Computed values

rev-vdW-DF2 gives AlClI2 surface species on an Al3Ti(110) slab with aluminum termination (remark: some starts fell apart, so it may be short-lived) a d_min(Al–Ti), adsorbate Al to surface Ti of 2.67 Å, a shortest bond from adsorbate Al to surface Al of 2.86 Å, a d_min(Cl–Al), adsorbate Cl to surface Al of 2.39 Å, a d_min(I–Al), adsorbate I to surface Al of 2.86 Å, a d(Al–Cl) in the adsorbate of 2.38 Å and a longest intra-adsorbate Al-I bond length of 2.74 Å.

rev-vdW-DF2 gives Al(CH3CH(CH2)CH3)F adsorbed on Al-terminated γ-TiAl(110) a d_min(Al–Ti), adsorbate Al to surface Ti of 2.67 Å, a shortest bond from adsorbate Al to surface Al of 2.74 Å, a d_min(F–Al), adsorbate F to surface Al of 1.87 Å, a d(Al–C) in the adsorbate of 1.98 Å, an internal C-C bond length of the adsorbate of 1.53 Å and a d(Al–F) in the adsorbate of 1.89 Å.